HSE06 ΔSCF on r2SCAN+rVV10 geometries gives a B atom (in B2H6; bonded to 4 H, and to Hf of the surface) of reacted B2H6 (rearranged) on fluorinated monoclinic HfO2(001), with 7.6 bridging F per nm² (coverage 0.95 per nm²) (remark: not checked against measurements; one of several forms of this termination; the surface is metastable, as it has a lower form; other products may be lower) a B 1s BE shift (reference: B attached to B and 4 H in B₂H₆ vapor) of -2.68 eV.
r²SCAN gives Zn diffusion along the coincidence interface of Cu(111) with bcc Ta(110) (matched at 14:10 surface cells, rotated by 10.2°, Ta strained by 3.1% and -2.7%) (remark: this method missed its lab check; an idealized interface) an Em of the Zn–vacancy complex on Cu sites, ∥ [1̄01] of 1.21 eV and an Em of the Zn–vacancy complex on Cu sites, ∥ [12̄1] of 1.21 eV.
optB88-vdW//rev-vdW-DF2 predicts that the conversion of Ni(CH₃NC(CH₃)NCH₂) to Ni plus CH₃NC(CH₃)NCH₂ (all adsorbed) on a Ni₂Al₃(101̄1) slab terminated by Al atoms (remark: this method puts whole depositions too far uphill) has a ΔEr (each adsorbed species calculated separately) of -0.25 eV.
r²SCAN gives an extra Ge atom in organosilicate glass (SiCOH) with CH2 as a quarter of its bridges (charge +1, mean over cells' lowest sites) (remark: this method missed its lab check; the glass is a bond-switching model) a nearest-neighbor distance of Ge of 2.13 Å.
HSE06 on r2SCAN geometries predicts that an O atom (bonded to 2 In and 1 Ga at 1.81 to 2.17 Å) (the lower in coupling of 2 such) in In-Ga-O in the amorphous phase (In:Ga at. ratio 1:1) (quenched structure 7, no defects) (remark: such values missed their lab check; a learned potential made the glass) has a ¹⁷O quadrupole coupling C_Q (eQV_zz/h) of 4.68 MHz.
rev-vdW-DF2//r2SCAN+rVV10 predicts that the reaction 1/2 I2(g) → I(surface) on I/Au(100) with 5.9 I atoms nm⁻² adsorbed on the originally clean surface (lateral cell area of 1.34 nm²) (remark: r2SCAN+rVV10 missed its lab check) has an average ΔE of reaction over the coverage range from zero to the present coverage of -1.21 eV and a mean differential reaction energy over the coverage step from 3.0 per nm² to this coverage of -1.13 eV.
r²SCAN predicts that an additional S atom in a-Ti₃₅Al₁₅N₅₀ (in one cell, at the most stable site, with nearby atoms Al 2.33, Ti 2.46, Ti 2.50, Ti 2.55, Ti 2.57, Ti 2.69 Å away, without zero-point energy) (remark: not checked against measurements; a most stable site has a host atom moved to another place, and a lower one may have been missed; a learned potential made the glass) has an incorporation energy per atom at the most stable site (triplet S₂ gas reference) of -2.03 eV.
rev-vdW-DF2//r2SCAN+rVV10 predicts that the reaction Zr* + 4 F* + 3 SiCl4(g) → Zr vacancy + ZrFCl3(g) + 3 SiFCl3(g) at a top Zr atom (originally bonded to 6 F; already out on the surface, 6.4 Å from its lattice site) on ZrO₂(1̄11) (monoclinic, fluorinated surface, 18.0 F/nm²) (on a reconstructed surface, cell area 1.33 nm²) (remark: r2SCAN+rVV10 missed its lab check on which materials etch; the surface has many rebuilt forms, and lower ones may exist; the surface is metastable, as it has a lower form) has an overall reaction energy per removed atom of 1.25 eV.
PBE0-D3(BJ)//ωB97X-D3(BJ) gives gas-phase ligand exchange between GeH₂Cl₂ and SiH₄ to form GeH₃Cl and SiH₃Cl (remark: not checked against measurements) a ΔH‡(298 K) relative to separated reactants on the singlet surface of 146.4 kJ mol⁻¹.
r²SCAN gives Ca diffusion in bulk Rh (remark: this method missed its lab check) a migration barrier of the Ca_Rh–V_Rh complex of 1.80 eV.
r2SCAN+rVV10 gives a free-standing (100) film of 6 cation layers cut from body-centred tetragonal (P42/mnm) AlN (indexed on a 5.3 × 5.3 × 3.1 Å cell, 2×1 cell, with 2 HF taken up on each face per 33 Å² cell) (remark: the same calculation in HSE06 missed its lab check; sensitive to the arrangement of H; the k-mesh can miss a band edge) an ionization energy from the bulk VBM averaged over both surfaces of 8.54 eV.
transition-state theory on HSE06//r2SCAN+rVV10 with r2SCAN+rVV10's prefactor predicts that a single Na adatom on bare Ge(100), with buckled dimers (p(2×2)) (remark: the same calculation in r2SCAN+rVV10 missed its lab check on barriers; it lies within the top layers, so is no ordinary adatom; may depend on the cell and k-mesh; only a scale, as the barrier is under 3 kT) has an adatom hop rate per path along the easy diffusion direction at 25 °C of 2.7e+11 s⁻¹, an adatom hop rate per path along the easy diffusion direction at 100 °C of 4e+11 s⁻¹, an adatom hop rate per path along the easy diffusion direction at 250 °C of 6.2e+11 s⁻¹ and an adatom hop rate per path along the easy diffusion direction at 400 °C of 7.9e+11 s⁻¹.